DFT results

moissanite-6H (SiC), Ge<sub>C</sub> defect (site 3 of 3), site fraction 1/24; r²SCAN; calculated widest DOS gap near the Fermi level E<sub>F</sub>: 0.546 eV; calculated E<sub>gap</sub> (HOMO-LUMO): 0.546 eV; vs measured: undoped SiC (6H, P63mc): band gap 3.0 eV (300 K, indirect)
BaAs<sub>2</sub>Te<sub>2</sub>Se<sub>6</sub> (space group P-1), v<sub>As</sub><sup>0</sup> defect, calculated in a cell of 33 atoms; HSE06; calculated widest DOS gap near the Fermi level E<sub>F</sub>: 0.261 eV; calculated E<sub>gap</sub> (HOMO-LUMO): 0.000 eV